Calculated properties

Na3Tl3CoF8 (space group R-3m, rhombohedral) by r²SCAN+U -> effective density of valence states at 300 K 1.2e+21 per cm³, distance to the next valence band of its spin 0.00 eV, distance to the valence top of the other spin 0.74 eV
TbPaMoO6 (space group P42nm) by r2SCAN meta-GGA -> effective density of valence states at 300 K 3.3e+20 per cm³, distance to the next valence band of its spin 0.00 eV, distance to the valence top of the other spin 2.30 eV